We ran transition-state theory on RPBE with r²SCAN+rVV10's prefactor on a single Cu adatom on Cu(110) at −1.5% biaxial strain (remark: not checked against measurements) and found that its rate per path of hopping in the easiest direction (25 °C) is 4.6e+07 s⁻¹, its rate per path of hopping in the easiest direction (100 °C) is 4.1e+08 s⁻¹, its rate per path of hopping in the easiest direction (250 °C) is 5e+09 s⁻¹ and its rate per path of hopping in the easiest direction (400 °C) is 2e+10 s⁻¹.
We ran transition-state theory on RPBE with r²SCAN+rVV10's prefactor on a single Ru adatom on Ru(0001) under 1.5% of biaxial compression (remark: not checked against measurements; functionals disagree on its spin) and found that its rate per path of hopping in the easiest direction (25 °C) is 57000 s⁻¹, its rate per path of hopping in the easiest direction (100 °C) is 2e+06 s⁻¹, its rate per path of hopping in the easiest direction (250 °C) is 1.1e+08 s⁻¹ and its rate per path of hopping in the easiest direction (400 °C) is 1.1e+09 s⁻¹.